First-principles data

Task: estimate the hybrid DFT (HSE06) result for V_O with 2 added H near the a-HfO2/a-In3GaZn2O8 interface (in the amorphous In3GaZn2O8, 6.4 Å away from interface 1) (remark: one site in one model; a lower structure may be missing; the passivant doesn't stay bonded at the defect; not checked against measurements).
Answer: H binding energy, positive when bound, referenced to 2 separate H_i 6.3 Å into a-In3GaZn2O8, EF at the VBM of a-In3GaZn2O8 -0.67 eV, binding energy of 2 H atoms relative to separate interstitials 6.3 Å into amorphous In3GaZn2O8 (positive if bound), Fermi level in the middle of the amorphous In3GaZn2O8 band gap -0.67 eV and interstitial-H binding energy (positive if bound) relative to 2 separate H_i 6.3 Å into amorphous In3GaZn2O8, Fermi energy at the a-In3GaZn2O8 CBM -0.67 eV